La<sub>2</sub>Ir<sub>4</sub>AsP<sub>3</sub> in P-4m2, silicon incorporated on the arsenic sublattice (SiAs), substitution level 1/4 | r²SCAN+SOC | density of states within about 0.4 eV of the Fermi level 0.436 states/eV per atom
tungsten carbide W<sub>4</sub>C<sub>3</sub> in I4/mmm, neutral carbon-site vacancy (VC) (site 2 of 2), simulation box of 35 atoms | r²SCAN+SOC | density of states within about 0.4 eV of the Fermi level 0.393 states/eV per atom
Pd-Ag compound PdAg<sub>3</sub> in P6<sub>3</sub>/mmc, neutral palladium antisite on the silver site (PdAg), simulation box of 24 atoms | LDA (remark: doubtful) | density of states within about 0.4 eV of the Fermi level 0.330 states/eV per atom
Ti<sub>4</sub>VC<sub>2</sub>N<sub>3</sub> in R3m, oxygen incorporated on the nitrogen sublattice (O<sub>N</sub>) (site 3 of 3), substitution level 1/12 | SOGGA11 | density of states within about 0.4 eV of the Fermi level 0.394 states/eV per atom